Simulation summary

We ran revTPSS on cubic Bi1 O3 Ti1 (space group #221) (at a pressure of 6 GPa) and found that its volume is 12 Å³/atom.
When monoclinic Ge1 O8 Si2 Zr1 (space group #12) is calculated with DFT (PBEsol), the static dielectric constant is 31.